DFT results

Within DFT-PBEsol, ScGe (space group No. 63) is found to have a density of states within about 0.2 eV of the Fermi energy of 0.502 states/eV per atom and an average v$_{F}$ of 4.429 10⁵ m/s.

gamma′-PdFe$_{3}$N was studied in WC, where its total magnetic moment per atom equals 1.64 μ_B/atom.